Formula & Space group & System & Method & Result \\
\hline
Ag3PS4 & Pmn21 & negative charge carriers (e⁻) & r²SCAN with spin–orbit coupling & (S²σ/τ)_max at T = 900 K subject to abs(S) ≥ 100 μV/K 9.8 ×10¹⁰ W/(m K² s) \\
BiInO4 & P2/c & evaluated at temperature T = 300 K & r2SCAN & heat-carrier mean free path (median) 58 nm; median velocity of the phonons responsible for heat conduction 2.4 km s⁻¹; median phonon lifetime (heat-carrying modes) 21 ps \\